NbMoN (space group P4/nmm), +2% biaxial strain in the (001) plane | DFT-HSE06 | calculated band gap: 0.00 eV